Zn(C2H5)2 adsorbed on the (111) surface of iridium precovered with 1.9 hfac per nm² (1.61 nm² cell, hfac: hexafluoroacetylacetonate) was studied in rev-vdW-DF2, where its shortest bond from adsorbate Zn to surface Ir equals 2.39 Å, its shortest bond from adsorbate C to surface Ir equals 2.19 Å, its longest Zn-C bond length within the adsorbate equals 2.32 Å, its Zn-H bond length within the adsorbate equals 1.82 Å, its C-H bond length within the adsorbate equals 1.15 Å and its longest C-C bond length within the adsorbate equals 1.52 Å.